Simulation summary

Task: estimate the BEEF-vdW on rev-vdW-DF2 geometries result for an ordered monolayer of the thiol C12H23F3S (R-SH → RS* + H*, R = 12,12,12-trifluorododecyl, H* on a surface anion) on bare (10-10)-oriented GaN surface (areal density 4.06 nm⁻², 2-molecule supercell) (remark: this kind of calculation missed its lab check; such changes were mostly too negative).
Answer: ΔWF upon coating (vacuum-level offset, band bending not included) 0.87 eV

Q: What does BEEF-vdW on rev-vdW-DF2 geometries give for an ordered monolayer of the carboxylic acid C12H25NO2 (R-COOH → RCOO* + ½ H2, R = 11-aminoundecyl) on pristine Ir(111) (areal density 4.49 nm⁻², 2-molecule supercell) (remark: this kind of calculation missed its lab check; such changes were mostly too negative)?
A: The work function shift relative to the uncoated surface is -2.18 eV.

Task: estimate the BEEF-vdW on rev-vdW-DF2 geometries result for an ordered monolayer of the amine C10H6F17N (R-NH2 → RNH2*, R = 1H,1H,2H,2H-perfluorodecyl) on pristine Ti(0001) (areal density 3.37 nm⁻², 1-molecule supercell) (remark: this kind of calculation missed its lab check; r2SCAN+rVV10's magnetism here may be an artefact; such changes were mostly too negative; without spin, though the layer may be magnetic).
Answer: work function shift relative to the uncoated surface -1.13 eV

Q: What does BEEF-vdW on rev-vdW-DF2 geometries give for an ordered monolayer of the phosphonic acid C11H23O3P (R-PO(OH)2 → RPO3H* + H*, R = undec-10-enyl, H* on a surface anion) on uncoated rutile-phase SnO2(110) (areal density 2.33 nm⁻², 1-molecule supercell) (remark: this kind of calculation missed its lab check; sensitive to the slab's thickness; such changes were mostly too negative; protons moved, so the layer isn't quite the equation's product)?
A: The ΔWF upon coating (vacuum-level offset, band bending not included) is -1.05 eV.

Task: estimate the rev-vdW-DF2 result for an ordered monolayer of the thiol C6H5F9S (R-SH → RS* + ½ H2, R = 1H,1H,2H,2H-perfluorohexyl) on bare (110)-oriented RuAl surface (areal density 3.19 nm⁻², 2-molecule supercell) (remark: this kind of calculation missed its lab check; r2SCAN+rVV10's magnetism here may be an artefact; such changes were mostly too negative).
Answer: work function shift relative to the uncoated surface 0.25 eV

Task: estimate the rev-vdW-DF2 result for an ordered monolayer of the phosphonic acid C12H11O3P (R-PO(OH)2 → RPO3H* + ½ H2, R = biphenyl-4-yl) on pristine Ag(111) (areal density 4.63 nm⁻², 2-molecule supercell) (remark: this kind of calculation missed its lab check; such changes were mostly too negative).
Answer: work function shift relative to the uncoated surface -0.94 eV

Task: estimate the optB88-vdW on rev-vdW-DF2 geometries result for an ordered monolayer of the alcohol C12H26O (R-OH → RO* + H*, R = dodecyl, H* on a surface anion) on bare (100)-oriented MgO surface (areal density 3.79 nm⁻², 1-molecule supercell) (remark: this kind of calculation missed its lab check; such changes were mostly too negative; protons moved, so the layer isn't quite the equation's product).
Answer: ΔWF upon coating (vacuum-level offset, band bending not included) -0.51 eV

Task: estimate the optB88-vdW on rev-vdW-DF2 geometries result for an ordered monolayer of the phosphonic acid C12H27O3P (R-PO(OH)2 → RPO3H* + H*, R = dodecyl, H* on a surface anion) on clean β-Ga2O3 (010) surface (areal density 4.37 nm⁻², 3-molecule supercell) (remark: this kind of calculation missed its lab check; such changes were mostly too negative; protons moved, so the layer isn't quite the equation's product).
Answer: ΔWF upon coating (vacuum-level offset, band bending not included) -0.92 eV

Task: estimate the optB88-vdW on rev-vdW-DF2 geometries result for an ordered monolayer of the alcohol C4H10O (R-OH → RO* + ½ H2, R = butyl) on pristine Pt(111) (areal density 3.75 nm⁻², 1-molecule supercell) (remark: this kind of calculation missed its lab check; such changes were mostly too negative; noisy by about 0.05 eV).
Answer: work function shift relative to the uncoated surface -0.97 eV

Q: What does BEEF-vdW on rev-vdW-DF2 geometries give for an ordered monolayer of the phosphonic acid C11H23O3P (R-PO(OH)2 → RPO3H* + H*, R = undec-10-enyl, H* on a surface anion) on uncoated rutile-phase TiO2(110) (areal density 3.49 nm⁻², 2-molecule supercell) (remark: this kind of calculation missed its lab check; sensitive to the slab's thickness; such changes were mostly too negative; protons moved, so the layer isn't quite the equation's product)?
A: The ΔWF upon coating (vacuum-level offset, band bending not included) is -1.22 eV.

Task: estimate the rev-vdW-DF2 result for an ordered monolayer of the sulfonic acid C10H5F17O3S (R-SO3H → RSO3* + ½ H2, R = 1H,1H,2H,2H-perfluorodecyl) on pristine Mo(110) (areal density 2.38 nm⁻², 1-molecule supercell) (remark: this kind of calculation missed its lab check; such changes were mostly too negative).
Answer: work function shift relative to the uncoated surface -1.37 eV

Q: What does r2SCAN+rVV10 on rev-vdW-DF2 geometries give for an ordered monolayer of the sulfonic acid C6H6O3S (R-SO3H → RSO3* + ½ H2, R = phenyl) on bare (110)-oriented NiAl surface (areal density 4.33 nm⁻², 2-molecule supercell) (remark: this kind of calculation missed its lab check; such changes were mostly too negative)?
A: The work function shift relative to the uncoated surface is -2.87 eV.